Bi4Te3S3, sheet by r²SCAN (remark: doubtful: it includes the strain energy of another functional's geometry) => ΔE_mix vs. isostructural 2D Bi₂Te₃ and 2D Bi₂S₃ 43.77 meV atom⁻¹
Bi₂Te₂S, nanosheet by PBE+D3(BJ) (remark: doubtful: it includes the strain energy of another functional's geometry) => ΔE_mix vs. isostructural 2D Bi₂Te₃ and 2D Bi₂S₃ 30.74 meV atom⁻¹
ordered Bi₂Te₀.₅S₂.₅, nanosheet by PBEsol => ΔE_mix vs. isostructural 2D Bi₂Te₃ and 2D Bi₂S₃ 54.87 meV atom⁻¹